Computed values

According to HSE06+D3, a sheet of ZnPS3 [R-3] (1 layer) has an EA of 3.3 eV.
At the r²SCAN+D3(BJ) level, a two-dimensional (2D) nanosheet of ordered W₀.₅Mo₀.₅SSe [P2/m, no. 10] (2L) shows an EA of 3.7 eV.
At the HSE level, the (11-20) surface of CsRbHCl [R3m] (9.1 Å film) shows an EA of 0.7 eV.
According to r²SCAN, the (010) SrCa₅Se₆ surface [C2/m, no. 12] (12.6 Å thin film) has an EA of 2.4 eV.
At the HSEsol level, the (112̄0) InGa₄N₂As₃ surface [R3m, no. 160] (7.4 Å thin film) shows an EA of 3.7 eV.
At the HSE level, the (100) BaAg₂SiSe₂Te₂ surface [C2, no. 5] (3.7 Å thin film) shows an EA of 3.3 eV.
At the HSE level, the (010) surface of ScGa2N3 [Cmc21] (8.6 Å film) shows an EA of 3.0 eV.
At the HISS level, the (001) surface of CsBr3 [Pnma] (14.3 Å film) shows an EA of 3.6 eV.
At the TASK level, the (001) FeSeS surface [P2₁3, no. 198] (11.0 Å thin film) shows an EA of 3.7 eV.
According to HSE12, a neutral S-site vacancy (V_S) (site 3 of 3) in a sheet of ordered W₀.₅Mo₀.₅S₁.₅Se₀.₅ (cell size N_atoms = 36) (remark: doubtful) has an EA of 4.4 eV.
According to GGA-PBEsol, the (100) FrAsSe₃ surface [P2₁, no. 4] (4.9 Å thin film) has an EA of 3.5 eV.
At the r²SCAN level, the (010) surface of Ga2Al3P3Sb2 [Imm2] (10.1 Å film) shows an EA of 4.4 eV.